Calculated properties

Cr₃AlO₄Cl₄, Va(O)⁰ (next to 4 Cr) in a sheet, supercell of 24 atoms by LDA (remark: doubtful) => electron affinity χ 5.21 eV
2H-SnS₂ in No. 164, freestanding sheet, layer count 1 by rev-vdW-DF2 => electron affinity χ 5.41 eV; vs experiment: SnS2 (P-3m1): electron affinity = 4.16 eV (single crystal, 300 K, slight surface contamination, possible band bending, XPS and IPES)
In₂AlP₂As (112̄0) surface in No. 156, 6.2 Å thin film by rev-vdW-DF2 => electron affinity χ 4.81 eV
NaZnP (100) surface in No. 129, 12.0 Å thin film by PBE+D3 => electron affinity χ 2.62 eV
ordered Hf₀.₅Ti₀.₅O₂, (001)-oriented film, film thickness ~7 Å, plane indexed on the ordered lattice by WC => electron affinity χ 4.06 eV
AlBAs₂ (112̄0) surface in No. 160, 9.1 Å thin film by PBE => electron affinity χ 4.49 eV
ScBiSb₂Se₂Te₄, freestanding sheet by PBE => electron affinity χ 4.36 eV
ordered SnS₀.₅Se₁.₅ in No. 164, freestanding sheet, 2 layers thick by PBE+D3(BJ) => electron affinity χ 5.31 eV
GaS in R-3m, sheet, 1 layer by r2SCAN+rVV10 => electron affinity χ 3.63 eV
Si3N4, (0001) film, about 7 Å thick by PBE => electron affinity χ 3.81 eV
Ge₄H, freestanding sheet by LDA => electron affinity χ 4.28 eV
BiSb₃Se₂Te₄ in No. 8, freestanding sheet, 2 layers thick by PBE+D3 => electron affinity χ 4.37 eV